DFT results

Crystal; Space group; Case; Theory; Remark; Result
tungsten molybdenum selenide WMoSe4; P-6m2, No. 187; -; PBE+D3(BJ); -; hole mass (harmonic mean over directions) 0.887 m_e
rubidium cesium scandium fluoride Rb2CsScF6; I4/m, No. 87; -1.2% equibiaxial strain in (110); LAK; doubtful; hole mass (harmonic mean over directions) 3.472 m_e
manganese iron germanide Mn3FeGe4; R3, No. 146; 4 GPa; PBEsol; -; "density of states within about 0.2 eV of the Fermi level 0.580 states/eV per atom; spin polarisation near the Fermi level -44.96 %; largest spin moment on one atom 1.962 μB"
hafnium titanium silicide HfTiSi2; P21/m, No. 11; -; PBE; -; density of states within about 0.2 eV of the Fermi level 0.282 states/eV per atom
MgCuZn intermetallic; Imma, No. 74; uniaxial [100] strain of +1%; PBEsol; -; "density of states within about 0.2 eV of the Fermi level 0.242 states/eV per atom; uniaxial stress, positive in tension 1.524 GPa"
WMoN2; Imm2; +0.5% uniaxial strain along [100]; SevenNet-l3i5 (machine-learned potential); -; "energy relative to the unstrained cell 0.266 meV/atom; uniaxial stress, positive in tension 1.671 GPa"
Mo2Sn2Se3Te5; P3m1, No. 156; -; rev-vdW-DF2; -; "density 6.933 g/cm³; mean distance to the nearest neighbour 2.802 Å; lattice constant a 3.617 Å; mean distance from the Sn site to its 6 nearest neighbours 2.905 Å"
Zr2Ti4NbN7; R-3m; +0.5% biaxial strain in the (0001) plane; PBE; -; strain normal to the (0001) plane -0.408 %